SevenNet-l3i5 (machine-learned potential) run on Cu2SSe (P3m1, #156) (remark: without LO-TO splitting) finished: maximum zone-center phonon frequency (no LO-TO splitting) = 349 cm⁻¹
PET-OMat-S (machine-learned potential) run on CrZrCN (P4/mmm, #123) (remark: not the ground state) finished: G_VRH = 132.6 GPa, modulus of elasticity (Hill average) = 329.1 GPa, elastic stiffness constant C11 = 359.6 GPa, elastic stiffness constant C12 = 145.1 GPa, elastic stiffness constant C13 = 90.53 GPa, elastic stiffness constant C33 = 548.1 GPa
rev-vdW-DF2 run on pyrite-type PdSe2, uniaxial [001] strain of +2.4%, laterally clamped finished: mean density of states in a window of roughly ±0.4 eV centred on E_F = 0.568 states/eV per atom, energy difference ΔE with respect to the unstrained lattice = 3.380 meV per atom, uniaxial stress (tension positive) = 2.209 GPa
TASK run on SnGeSiN4 (I212121) finished: calculated band gap = 2.76 eV
HSE06@PBE run on Ba3SnO4, nanosheet (remark: doubtful) finished: ionization potential = 4.17 eV
PET-OMat-S (machine-learned potential) run on ZnSO4 (F-43m, #216), 4.5 GPa (remark: without LO-TO splitting) finished: maximum zone-center phonon frequency (no LO-TO splitting) = 1172 cm⁻¹
MACE-MPA-0 (machine-learned potential) run on In2GaAlSb4 (P-42m, #111) finished: G_VRH = 20.73 GPa, modulus of elasticity (Hill average) = 54.03 GPa, elastic stiffness constant C11 = 62.17 GPa, elastic stiffness constant C12 = 36.70 GPa, elastic stiffness constant C13 = 37.69 GPa, elastic stiffness constant C33 = 63.56 GPa
PBE run on Ni8CN (P4/mmm), spins alternating (100) planes finished: ρ = 7.901 g/cc, average nearest-neighbour interatomic distance = 2.014 Å
LDA run on Pb2PdO3 (Immm) finished: ΔE_f = -1.07 eV/atom
r2SCAN+rVV10 run on AlAg3 (Pm-3m) (remark: doubtful: it includes the strain energy of another functional's geometry) finished: ΔE_f = -0.02 eV/atom
PBE run on Fe4Co3Pd (Im-3m, #229) finished: calculated band gap = 0.00 eV
PBEsol run on In6CrO12 (R-3, #148) finished: ΔE_f = -1.55 eV/atom
PBEsol run on LiZnN (P-43m, #215) (remark: doubtful: it includes the strain energy of another functional's geometry) finished: energy difference ΔE with respect to the F-43m ordered configuration = 69.51 meV per atom
GFN1-xTB (tight binding) run on GeSi2 (P3m1, #156), uniaxial [0001] strain of +1% finished: calculated direct band gap = 1.083 eV
PBEsol run on CoAl (R-3m), +2% biaxial strain in the (0001) plane, other dimensions held finished: mean density of states in a window of roughly ±0.2 eV centred on E_F = 0.877 states/eV per atom, ⟨v_F⟩ = 3.480 10⁵ m/s, spin polarization P close to the Fermi level = -34.41 %, highest spin moment of any atom = 0.684 Bohr magnetons, energy difference ΔE with respect to the unstrained lattice = 9.837 meV per atom, mean biaxial stress (tension positive) = 6.504 GPa
HSE06@PBE run on CdHgBr2I2 (P-4m2), -3% biaxial strain in the (001) plane finished: calculated direct band gap = 2.105 eV